Simulation summary

Ba-Sc-Bi compound Ba3ScBi3 (space group Cmce), Pb_{Bi} center / r2SCAN+rVV10, against HSE06's band edges / defect's deepest level, from the nearer band edge: 0.39 eV / defect's acceptor level, above the valence-band top: 0.39 eV / defect's classical barrier to capture: 0.68 eV / peak energy of the acceptor's emission: 0.68 eV
TeSeO4 (space group Ima2), As on Se's site / r2SCAN, against HSE06's band edges / defect's deepest level, from the nearer band edge: 1.00 eV / defect's acceptor level, above the valence-band top: 1.00 eV
zirconium tin oxide ZrSnO4 (space group Cmmm), Sr_{Sn} center / r2SCAN, against HSE06's band edges / defect's deepest level, from the nearer band edge: 1.11 eV
Mg2CdSeS2 (space group Cmc2_1), Li_{Mg} center / r2SCAN+rVV10, against HSE06's band edges / defect's deepest level, from the nearer band edge: 1.04 eV / dopant acceptor level above the valence-band top: 1.04 eV